rutile TiO2, (110) film at -1% biaxial strain, space group Imma, the ideal rutile cell's axes a ≤ b by PBEsol on r2SCAN+rVV10 geometries (remark: this method missed its lab check) → optical dielectric constant along the a axis 7.28, high-frequency relative permittivity ε∞ in the b direction 7.28, high-frequency dielectric constant along c 8.70
the gas-phase reaction SbH2(NHtBu) → SbH2(NH2) + Me2C=CH2 by ωB97M-V//PBE0-D3(BJ) (remark: not checked against measurements) → ΔH‡ (298 K), one step 280.2 kJ mol⁻¹, Gibbs free energy of activation at 298 K and 1 bar (one step) 278 kJ mol⁻¹, Gibbs free energy of activation at 500 K and 1 bar (one step) 277 kJ mol⁻¹, Gibbs free energy of activation at 700 K and 1 bar (one step) 277 kJ mol⁻¹
beta-trisilicon tetranitride, P_Si, energetically preferred configuration in each charge state by r²SCAN (remark: not checked against measurements) → relaxation volume ΔV_rel of the -1 charge state, Fermi energy at the valence band edge 2.2 Å³, V_rel (q = -1, EF = CBM) -0.1 Å³, strain derivative of the defect formation energy, dE_f/dε, for biaxial tension in the (001) plane, q = -1, EF at the VBM -165 meV/%, strain sensitivity of the defect formation energy under [100] uniaxial tensile stress, signed minimum over orientations (q = -1, Fermi level at VBM) -78 meV/%, maximum strain derivative of the defect formation energy over orientations, uniaxial tension along [100], charge state -1, Fermi level at the VBM 3 meV/%
oxygen vacancy in amorphous Ga–Zn–O (Ga:Zn = 1:1), simulation cell of 162 atoms, sample ID 6 by HISS (remark: a learned potential made the glass; not checked against measurements) → activation energy for long-range migration out of the deepest trap site, charge +2 1.67 eV